Computed values

Compound	Symmetry	Method	Remark	Mixing energy relative to ScCl3 and AlCl3 in the R-3 structure [meV per atom]
Al1 Cl6 Sc1	R3	LAK	doubtful: it includes the strain energy of another functional's geometry	11.03